DFT results

HSE06 on r2SCAN geometries run on a-InGaZnO4 obtained at a quenching rate of 270 K ps⁻¹, In atom (neighbours O at 2.07, 2.08, 2.10, 2.20 and 2.26 Å; nearest metal Zn at 2.91 Å; 4.96 Å from the defect) at an O vacancy holding one H (charge 0; as H on metal; the missing O was bonded to 1 In and 3 Zn; nearest metals Zn at 1.9 Å, Zn at 2.1 Å, Zn at 2.3 Å, In at 2.5 Å and Ga at 3.7 Å) (remark: a learned potential made the glass; the structure isn't a minimum in HSE06; this form is never the stable one in HSE06) finished: Ns↑ − Ns↓ in the atom's PAW sphere = 0.004 electrons, p-orbital spin population in the atom's PAW sphere = 0.005 electrons, spin-up minus spin-down d occupation in the atom's PAW sphere = 0.002 electrons